With HSE06, we obtain for YInS$_{2}$ in R3m a mean atomic volume of 25.9 Å³ per atom. With LDA, we obtain for ZrW2AlC2 in P63/mmc a D(E) averaged from about 0.4 eV below to about 0.4 eV above E$_{F}$ of 0.449 states/eV per atom. Calculations on NbSe2Br2 in P-1 with r2SCAN+D3(BJ)-ATM yield a calculated bandgap of 1.21 eV. With Tersoff (force field), we obtain for ordered Ge$_{0.25}$Si$_{0.75}$ in Pmma (uniaxially strained by +2% along [100], zero transverse strain) a strain energy E$_{s}$ of 4.357 meV/atom and a tension-positive uniaxial stress of 3.356 GPa. With PBEsol, we obtain for Sn$_{7}$C in Pm (under +1.8% shear between [001] and [010]) (remark: without LO-TO splitting) a highest phonon wavenumber at q = 0 (without LO–TO splitting) of 523 1/cm. With r2SCAN, we obtain for TiCu in Pmma a mass per unit volume of 6.516 g/cc, an average nearest-neighbour interatomic distance of 2.608 Å, an a of 4.327 Å, a unit-cell parameter b of 2.840 Å, a c of 4.621 Å and an average nearest-neighbor distance at the 12-coordinate Cu site of 2.711 Å. Measurements on TiCu (amorphous) find a density of 6.25 g/cm³. With r2SCAN+D3(BJ), we obtain for α-KrF2 in I4/mmm (at 8 GPa) (remark: without LO-TO splitting) a highest phonon wavenumber at q = 0 (without LO–TO splitting) of 514 1/cm. With r2SCAN, we obtain for TaNbBi$_{2}$O$_{10}$ in Amm2 (remark: without LO-TO splitting) a highest phonon wavenumber at q = 0 (without LO–TO splitting) of 909 1/cm. Calculations on ordered BBr$_{0.5}$I$_{2.5}$ in Pm (at p = 4 GPa) with rVV10 yield a calculated lowest direct bandgap of 2.009 eV. Calculations on ordered Ga$_{0.5}$Al$_{0.5}$N in P$\bar{4}$m2 (at p = 10 GPa) with SG4 yield a calculated bandgap of 2.98 eV. Calculations on Ag$_{2}$GeSTe$_{2}$ in Cmc2$_{1}$ with LDA yield a mean atomic volume of 26.7 Å³ per atom. With HSE06, we obtain for TiCoAl in I4mm a lowest Γ-point phonon frequency excluding acoustic modes (imaginary reported as negative) of 190.4 1/cm.